Computed values

| Compound | Symmetry | Theory | Result |
|---|---|---|---|
| C15H13NO5 | P1, #1 | HSE06 | calculated Eg^dir 3.22 eV; calculated energy gap including spin-orbit interaction 3.22 eV |
| Cu2FeI4 | I-42m | r²SCAN+U+rVV10 | calculated Eg^dir 1.47 eV; calculated energy gap including spin-orbit interaction 1.37 eV |
| CsIn3Br8 | P-3m1, #164 | HSE06 | calculated Eg^dir 3.01 eV; calculated energy gap including spin-orbit interaction 2.67 eV |
| C24H22N4O6 | P-1, #2 | HSE06 | calculated Eg^dir 2.73 eV; calculated energy gap including spin-orbit interaction 2.66 eV |
| KAm(NH2)4 | C2/c, #15 | HSE06 | calculated Eg^dir 2.78 eV |
| FeSeS | P2/m, #10 | r2SCAN | calculated Eg^dir 1.12 eV |
| LaRhIrO6 | P-31c | HSE06 | calculated Eg^dir 1.20 eV |
| LiCuF5 | C2/c, #15 | HSE06 | calculated Eg^dir 2.32 eV |
| CsBrF2 | R-3m, #166 | HSE06 | calculated Eg^dir 5.01 eV; calculated energy gap including spin-orbit interaction 4.77 eV; calculated SOC-corrected minimum direct gap 4.86 eV |
| SbPoBr | P3m1, #156 | r²SCAN+rVV10 | calculated Eg^dir 0.42 eV; calculated energy gap including spin-orbit interaction 0.00 eV |
| C8H4IMnO3 | P212121 | r²SCAN+rVV10 | calculated Eg^dir 3.85 eV; calculated energy gap including spin-orbit interaction 3.75 eV |
| Li2AgAsSe4 | I-4, #82 | HSE06 | calculated Eg^dir 1.95 eV; calculated energy gap including spin-orbit interaction 1.79 eV |